First-principles data

With r2SCAN-D4//ωB97X-D3(BJ), we obtain for the gas-phase dissociative electron attachment e⁻ + SiOF2 → SiOF⁻ + F (remark: not checked against measurements) a thermochemical threshold energy at 0 K of 3.35 eV.
Calculations on the gas-phase dissociative ionization e⁻ + SnMe2(OH)2 → SnMe(OH)2 + CH3⁺ + 2 e⁻ with B2GP-PLYP-D3(BJ)//ωB97X-D3(BJ) (remark: not checked against measurements) yield a thermochemical threshold energy at 0 K of 12.61 eV.
With r2SCAN-D4//ωB97X-D3(BJ), we obtain for dissociative ionization of gas-phase RuO$_3$F by electron impact to give RuO$_3$⁺ + F + 2e⁻ (remark: not checked against measurements; the double hybrid and the other functionals disagree) a thermochemical threshold energy at 0 K of 14.07 eV.
Calculations on the gas-phase dissociative ionization e⁻ + ZrCp(OH) → Zr(OH)⁺ + Cp + 2 e⁻ with B2GP-PLYP-D3(BJ)//ωB97X-D3(BJ) (remark: not checked against measurements) yield a thermochemical threshold energy at 0 K of 10.88 eV.